Calculated properties

compound	symmetry	case	theory	remark	result
quartz (SiO2)	P3_221	Tc-for-Si substitution, spin magnetic moments of 4 and 3 μB in charge states -1 and -2, respectively	HSE06 hybrid DFT	-	(−/2−) thermodynamic transition level above the valence band edge 7.16 eV; (−/2−) thermodynamic transition level below the conduction band edge 0.66 eV
GaN	-	defect pair of a Li-for-Ga substitution and an As-for-N substitution, global-minimum configuration found for each charge state	DD-r²SCAN	not checked against measurements	(−/2−) thermodynamic transition level above the valence band edge 2.42 eV; pressure derivative of the (-1/-2) level position above the valence-band maximum 14 meV/GPa; pressure coefficient of E_C − ε(-1/-2) 24 meV/GPa